Calculated properties

According to HSE06, TiPt$_3$Ag$_2$ (P2/m) has an average volume per atom of 15.8 A^3/atom.
At the MACE-MPA-0 (machine-learned potential) level, NiAu$_2$Sn$_4$ (C2/m) shows an average volume per atom of 22.8 A^3/atom.
According to LDA, HfCoNiIn (F-43m) (remark: doubtful) has an average volume per atom of 14.3 A^3/atom.
At the EAM (force field) level, CoPdNi2 (P3m1) shows an average volume per atom of 12.2 A^3/atom.